Calculated properties

## Ga4PN3 (Pm-3m)
RPA@r²SCAN results
remark: doubtful: the cell and its end members may not have kept one structure
ΔH_mix relative to GaN (Fm-3m) and GaP (Fm-3m): 413.1 meV atom⁻¹

## InGa2P3 (Cmc21), +1.2% biaxial strain in the (100) plane
GFN1-xTB (tight binding) results
average volume per atom: 23.8 Å³/atom

## KCa2InBr6 (R3)
HSE06 hybrid DFT results
effective mass of electrons: 0.72 m_0

## Ti2VAg (P42/mmc)
DFT (PBEsol) results
E_f: 0.06 eV atom⁻¹